Calculated properties

[ωB97M-V//ωB97X-D3(BJ)] gaseous SiF2(NCO), name: difluoro(isocyanato)silicon: Si 3s share of the extra electron's orbital in the relaxed anion = 40 %, Si 3p share of the extra electron's orbital in the relaxed anion = 31 %, F 2p share of the extra electron's orbital in the relaxed anion = 12 %, N 2p share of the extra electron's orbital in the relaxed anion = 5 %, share of the extra electron's orbital in the relaxed anion that lies outside the free atoms' occupied shells = 5 %, root-mean-square radius of the extra electron's orbital in the relaxed anion = 1.8 Å